{"compound": "the gas-phase ion-pair formation e⁻ + La(iPrCp)2 → La(iPrCp)⁺ (rearranged) + iPrCp⁻ + e⁻", "method": "B2GP-PLYP-D3(BJ)//ωB97X-D3(BJ)", "remark": "not checked against measurements", "0 K thermochemical threshold energy [eV]": 7.25}
{"compound": "otherwise clean (10-10) surface of β-Si3N4 at an adsorbed HCl coverage of 2.3 nm⁻²", "system": "reaction HCl(g) → HCl(surface, split or whole), in-plane supercell area: 1.32 nm2", "method": "(RPA+rSE)@PBEsol//r2SCAN+rVV10", "remark": "not checked against measurements; a rebuilt layer, which a real surface needn't reach", "mean energy of reaction for building up this coverage from zero [eV]": -4.13}